Calculated properties

At the RPBE at r2SCAN's lattice level, a silicon atom occupying a hafnium lattice site next to a titanium atom occupying a hafnium lattice site in monoclinic hafnium dioxide [P2_1/c, monoclinic] (C1-symmetric defect with net charge -1) shows a mean distance from Si to 3 O neighbours (for the defect's Si) of 1.673 Å.